First-principles data

## orthorhombic Sr2BiGaSe5 (#36)
r²SCAN+rVV10 results
Sr RMS displacement per axis at 0 K: 0.047 angstrom
Bi RMS displacement per axis at 0 K: 0.036 angstrom
Ga RMS displacement per axis at 0 K: 0.044 angstrom
Se RMS displacement per axis at 0 K: 0.045 angstrom

## rhombohedral TaNbV2O6 (#146)
r²SCAN+U results
Ta RMS displacement per axis at 0 K: 0.027 angstrom
Nb RMS displacement per axis at 0 K: 0.033 angstrom
V RMS displacement per axis at 0 K: 0.039 angstrom
O RMS displacement per axis at 0 K: 0.054 angstrom

## triclinic Mn2FeGaO6 (#1)
r²SCAN+U results
Mn RMS displacement per axis at 0 K: 0.037 angstrom
Fe RMS displacement per axis at 0 K: 0.039 angstrom
Ga RMS displacement per axis at 0 K: 0.037 angstrom
O RMS displacement per axis at 0 K: 0.054 angstrom

## HgFe(SCN)4 (I-4)
r2SCAN results
Hg RMS displacement per axis at 0 K: 0.049 angstrom
Fe RMS displacement per axis at 0 K: 0.058 angstrom
C RMS displacement per axis at 0 K: 0.074 angstrom
N RMS displacement per axis at 0 K: 0.084 angstrom
S RMS displacement per axis at 0 K: 0.070 angstrom

## monoclinic MgCd2O3 (#9)
r2SCAN results
Mg RMS displacement per axis at 0 K: 0.051 angstrom
Cd RMS displacement per axis at 0 K: 0.042 angstrom
O RMS displacement per axis at 0 K: 0.057 angstrom

## wülfingite (zinc(II) hydroxide)
r2SCAN results
Zn RMS displacement per axis at 0 K: 0.048 angstrom
O RMS displacement per axis at 0 K: 0.064 angstrom
H RMS displacement per axis at 0 K: 0.126 angstrom

## Li2ZnGeSe4 (Pc)
r2SCAN results
Li RMS displacement per axis at 0 K: 0.094 angstrom
Zn RMS displacement per axis at 0 K: 0.050 angstrom
Ge RMS displacement per axis at 0 K: 0.042 angstrom
Se RMS displacement per axis at 0 K: 0.047 angstrom

## trigonal KPtIO6 (#149)
r2SCAN results
K RMS displacement per axis at 0 K: 0.061 angstrom
Pt RMS displacement per axis at 0 K: 0.028 angstrom
I RMS displacement per axis at 0 K: 0.030 angstrom
O RMS displacement per axis at 0 K: 0.056 angstrom

## monoclinic Cu3MnSe2S2 (#5)
r2SCAN results
Cu RMS displacement per axis at 0 K: 0.053 angstrom
Mn RMS displacement per axis at 0 K: 0.050 angstrom
Se RMS displacement per axis at 0 K: 0.046 angstrom
S RMS displacement per axis at 0 K: 0.055 angstrom

## monoclinic Cu2Ga2TeSe3 (#5)
r2SCAN results
Cu RMS displacement per axis at 0 K: 0.053 angstrom
Ga RMS displacement per axis at 0 K: 0.044 angstrom
Te RMS displacement per axis at 0 K: 0.038 angstrom
Se RMS displacement per axis at 0 K: 0.042 angstrom

## trigonal BaCrAsO6 (#149)
r²SCAN+U results
Ba RMS displacement per axis at 0 K: 0.039 angstrom
Cr RMS displacement per axis at 0 K: 0.038 angstrom
As RMS displacement per axis at 0 K: 0.036 angstrom
O RMS displacement per axis at 0 K: 0.057 angstrom

## monoclinic IrO2F (#9)
r2SCAN results
Ir RMS displacement per axis at 0 K: 0.025 angstrom
O RMS displacement per axis at 0 K: 0.054 angstrom
F RMS displacement per axis at 0 K: 0.056 angstrom

## rhombohedral CdSnAsP (#160)
r²SCAN+rVV10 results
Cd RMS displacement per axis at 0 K: 0.047 angstrom
Sn RMS displacement per axis at 0 K: 0.041 angstrom
As RMS displacement per axis at 0 K: 0.044 angstrom
P RMS displacement per axis at 0 K: 0.053 angstrom

## triclinic ZnIn2Se3S (#1)
r²SCAN+rVV10 results
Zn RMS displacement per axis at 0 K: 0.050 angstrom
In RMS displacement per axis at 0 K: 0.042 angstrom
Se RMS displacement per axis at 0 K: 0.045 angstrom
S RMS displacement per axis at 0 K: 0.054 angstrom

## hexagonal cadmium(II) selenide (#186)
r²SCAN+rVV10 results
Se RMS displacement per axis at 0 K: 0.047 angstrom

## monoclinic Mn2P2S7 (#5)
r2SCAN results
Mn RMS displacement per axis at 0 K: 0.055 angstrom
P RMS displacement per axis at 0 K: 0.049 angstrom
S RMS displacement per axis at 0 K: 0.059 angstrom

## monoclinic Ba2TeSe5 (#8)
r²SCAN+rVV10 results
Ba RMS displacement per axis at 0 K: 0.045 angstrom
Te RMS displacement per axis at 0 K: 0.043 angstrom
Se RMS displacement per axis at 0 K: 0.048 angstrom

## rhombohedral La2(C3H2O6)3·6H2O (#155)
r²SCAN+rVV10 results
La RMS displacement per axis at 0 K: 0.036 angstrom
H RMS displacement per axis at 0 K: 0.138 angstrom
C RMS displacement per axis at 0 K: 0.056 angstrom
O RMS displacement per axis at 0 K: 0.073 angstrom

## monoclinic Li2MnSnS4 (#7)
r2SCAN results
Li RMS displacement per axis at 0 K: 0.094 angstrom
Mn RMS displacement per axis at 0 K: 0.052 angstrom
Sn RMS displacement per axis at 0 K: 0.040 angstrom
S RMS displacement per axis at 0 K: 0.057 angstrom

## monoclinic BaZnB2O5 (#5)
r2SCAN results
Ba RMS displacement per axis at 0 K: 0.039 angstrom
Zn RMS displacement per axis at 0 K: 0.047 angstrom
B RMS displacement per axis at 0 K: 0.055 angstrom
O RMS displacement per axis at 0 K: 0.062 angstrom

## GeSiON2 (P21)
r2SCAN results
Ge RMS displacement per axis at 0 K: 0.033 angstrom
Si RMS displacement per axis at 0 K: 0.039 angstrom
O RMS displacement per axis at 0 K: 0.058 angstrom
N RMS displacement per axis at 0 K: 0.051 angstrom

## monoclinic Cu2ZnSiTe2Se2 (#5)
r2SCAN results
Cu RMS displacement per axis at 0 K: 0.052 angstrom
Zn RMS displacement per axis at 0 K: 0.050 angstrom
Si RMS displacement per axis at 0 K: 0.049 angstrom
Te RMS displacement per axis at 0 K: 0.038 angstrom
Se RMS displacement per axis at 0 K: 0.042 angstrom

## monoclinic stannous phosphite (#9)
r²SCAN+rVV10 results
Sn RMS displacement per axis at 0 K: 0.042 angstrom
H RMS displacement per axis at 0 K: 0.132 angstrom
P RMS displacement per axis at 0 K: 0.046 angstrom
O RMS displacement per axis at 0 K: 0.064 angstrom

## HgC4N2H4Cl2 (C2/m)
r²SCAN+rVV10 results
Hg RMS displacement per axis at 0 K: 0.043 angstrom
C RMS displacement per axis at 0 K: 0.072 angstrom
N RMS displacement per axis at 0 K: 0.068 angstrom
H RMS displacement per axis at 0 K: 0.142 angstrom
Cl RMS displacement per axis at 0 K: 0.066 angstrom

## orthorhombic In2Ga3As3S3 (#25)
r²SCAN+rVV10 results
In RMS displacement per axis at 0 K: 0.043 angstrom
Ga RMS displacement per axis at 0 K: 0.044 angstrom
As RMS displacement per axis at 0 K: 0.041 angstrom
S RMS displacement per axis at 0 K: 0.058 angstrom

## trigonal BaMoSbO6 (#149)
r²SCAN+U results
Ba RMS displacement per axis at 0 K: 0.041 angstrom
Mo RMS displacement per axis at 0 K: 0.034 angstrom
Sb RMS displacement per axis at 0 K: 0.033 angstrom
O RMS displacement per axis at 0 K: 0.059 angstrom

## monoclinic digallium tritelluride (#9)
r²SCAN+rVV10 results
Ga RMS displacement per axis at 0 K: 0.046 angstrom
Te RMS displacement per axis at 0 K: 0.042 angstrom

## CoFeTa4O12 (Cmmm)
r²SCAN+U results
Co RMS displacement per axis at 0 K: 0.041 angstrom
Fe RMS displacement per axis at 0 K: 0.042 angstrom
Ta RMS displacement per axis at 0 K: 0.029 angstrom
O RMS displacement per axis at 0 K: 0.054 angstrom

## orthorhombic neodymium metaphosphate (#20)
r2SCAN results
Nd RMS displacement per axis at 0 K: 0.032 angstrom
P RMS displacement per axis at 0 K: 0.042 angstrom
O RMS displacement per axis at 0 K: 0.064 angstrom

## triclinic ZnIn2SeS3 (#1)
r²SCAN+rVV10 results
Zn RMS displacement per axis at 0 K: 0.049 angstrom
In RMS displacement per axis at 0 K: 0.042 angstrom
Se RMS displacement per axis at 0 K: 0.044 angstrom
S RMS displacement per axis at 0 K: 0.053 angstrom

## LiIO3 (P63)
r2SCAN results
Li RMS displacement per axis at 0 K: 0.090 angstrom
I RMS displacement per axis at 0 K: 0.036 angstrom
O RMS displacement per axis at 0 K: 0.065 angstrom

## monoclinic AgAlSeS (#9)
r2SCAN results
Ag RMS displacement per axis at 0 K: 0.055 angstrom
Al RMS displacement per axis at 0 K: 0.053 angstrom
Se RMS displacement per axis at 0 K: 0.045 angstrom
S RMS displacement per axis at 0 K: 0.053 angstrom